Simulation summary

- gamma′-AlNi3, +0.8% uniaxial strain along [001]: PBEsol net magnetic moment μ 0.17 μB/atom; vs expt.: unstrained AlNi3 (Pm-3m): saturation moment per atom = 0.0563 μB (magnetization measurement)
- MnBaO2 [#166]: r2SCAN+rVV10 net magnetic moment μ 1.25 μB/atom
- TaCrO4 [#31], spins ferromagnetic: PBEsol net magnetic moment μ 0.50 μB/atom
- WMnO4 [Cmmm], on the lattice of CrMnO4: PBEsol net magnetic moment μ 0.36 μB/atom